{"formula": "strontium indate (SrIn2O4)", "sg": "Pnma", "case": "ε_biax = +0.8% in the (001) plane", "xc": "r2SCAN", "maximum distance from Sr to its first-shell neighbors [Å]": 2.765, "strain perpendicular to the (001) plane [%]": -0.700}